Formula; Symmetry; Method; Remark; Hole mass (harmonic mean over directions) [m_e]
GaAsO3; R3m; TM; doubtful: the cell isn't fully relaxed; 1.592
Ge3SeTe2; C2/c; DFT-r2SCAN; doubtful: the gap is so narrow that the bands may be inverted; 0.020
CaPdO3; P6322; DFT-PBEsol; doubtful; 2.896
Pb2SiO4; I4/mmm; DFT-r2SCAN; -; 0.817